First-principles data

Within rev-vdW-DF2//r2SCAN+rVV10, the reaction Ni(PF3)4* → Ni(PF3)4(g) at the added Ni atom (originally bonded to 3 Ni) on Ni(111) + adatom (1.30 nm² slab cell) (remark: not checked against measurements; a state may be metastable) is found to have an E_des(etch product) of 0.45 eV.
Within DD-r2SCAN, Cr on Si's site in Si2N2O (space group Cmc21) (net spin 2 μB at charge 0 and 3 μB at charge -1) (remark: such barriers missed their lab check, and real ones can be far lower) is found to have a Marcus-theory energy barrier to electron capture, initial charge 0 of 1.89 eV and a Marcus hole-capture barrier, q = -1 of 1.23 eV.
Within ωB97M-V//ωB97X-D3(BJ), gas-phase ligand exchange between BBr3 and Al(CH3)2Cl to form BBr2Cl and Al(CH3)2Br is found to have an Eckart transmission coefficient for the highest-energy transition state at 100 °C of 1, an Eckart transmission coefficient for the highest-energy transition state at 200 °C of 1, an Eckart transmission coefficient for the highest-energy transition state at 300 °C of 1 and an Eckart transmission coefficient for the highest-energy transition state at 400 °C of 1.
A surface Hf atom (bonded to 6 O, and to C of the adsorbate; 0.7 Å below the adsorbate-free surface's top heavy atom) beside the adsorbed product of the step GaEt3 → GaEt2* + Et* on bare m-HfO2(-111) surface (0.76 nm⁻² coverage) was studied in PBEsol ΔSCF on r2SCAN+rVV10 geometries (remark: its lab check passed, but had no case like this; its calibration, in a metal, may not carry over; the product may have lower forms; less sure for a transition metal in a compound), where its Hf 4f7/2 core ionization energy (relative to the vacuum level of the surface with no adsorbate, calibrated using one experimental peak) equals 20.81 eV.
SiH3Cl adsorbed on Si-terminated NbSi2(10-12) precovered with 5.2 I per nm² (1.53 nm² cell) was studied in r2SCAN+rVV10//rev-vdW-DF2 (remark: the same calculation in rev-vdW-DF2 missed its lab check on clean surfaces; an adsorbed state may be short-lived; it binds differently on the clean surface), where its weakening of adsorption relative to the clean surface (positive if weaker) equals 0.56 eV.
Within DFT-HSE06, Fe_Ga–Zn_Ga in monoclinic Ga2O3 (charge +1, spin 3/2, on the Ga site with 4 O at a mean 1.84 Å and the Ga site with 6 O at a mean 2.00 Å, about C1 symmetry, nucleus: Ga with 6 O at 1.91 to 2.16 Å, 3.09 Å from the atom with the most spin) (remark: the ground state is unsure) is found to have a net spin within the atom's Voronoi cell of 0.006 electrons, a s-projected spin magnetization within the atom's PAW sphere of 0.002 electrons, a PAW-sphere p spin population of the atom of 0.004 electrons and an integrated d spin density inside the atomic PAW sphere of 0.002 electrons.
Within DFT-r2SCAN, an O atom (bonded to 1 In and 2 Zn; 2.99 Å from the defect) at an O vacancy (charge +2; the missing O was bonded to 4 In; nearest metals In at 2.3 Å, In at 2.4 Å, In at 2.5 Å, In at 2.8 Å and Zn at 3.4 Å) in In-Zn-O in the amorphous phase (In:Zn at. ratio 2:1) (remark: such values missed their lab check; a learned potential made the glass) is found to have a C_Q (e²qQ/h) of ¹⁷O of 6.15 MHz and an EFG tensor asymmetry of 0.73.
Within harmonic transition-state theory on rev-vdW-DF2, the dissociation step *HCOOH → *HCO + *OH on O/Ru(0001) with 9.8 O atoms per nm² already on the surface (slab cell with a surface area of 1.02 nm²) (remark: this method missed its lab check on clean surfaces' barriers; the barrier may be too high, as the path starts above the reactants' lowest state; the layer rearranges into a higher form than its reference, and a lower one may exist) is found to have a log10(kf/s⁻¹) at 200 °C of 3.4, a log10(kf/s⁻¹) at 300 °C of 4.9, a log10(kf/s⁻¹) at 400 °C of 6.0 and a log10 of the reverse rate coefficient in s⁻¹ per surface site at 300 °C, for unit coverages of the reacting species of 9.6.